DFT results

Zr3GeO8 (I-42m), Mg substituting for Ge, 1 in 4 by HSE06 -> calculated widest gap near the Fermi level 5.272 eV, calculated gap between filled and empty levels 0.000 eV, net spin moment of the cell 1.999 μB, largest spin moment on one atom 0.141 μB
CsRbNa2Se2 (P4mm), Pb substitutional on Na, 1 out of 8 by DD-r2SCANH (remark: doubtful) -> calculated widest gap near the Fermi level 1.877 eV